Computed values

Sc-for-Mo substitution in a freestanding 2H-phase MoS₂ monolayer / HSE06 (remark: such values missed their lab check) / transition level above valence band (+1/0) -0.02 eV / transition level below conduction band (+1/0) 2.24 eV / transition level relative to the vacuum level (+1/0) -6.39 eV / transition level above valence band (0/-1) 1.03 eV / transition level below conduction band (0/-1) 1.19 eV / transition level relative to the vacuum level (0/-1) -5.35 eV
zinc-blende GeSi (F-43m), O on Ge's site / HSE06 (remark: a less sure level) / transition level above valence band (0/-1) 0.57 eV / transition level below conduction band (0/-1) 0.52 eV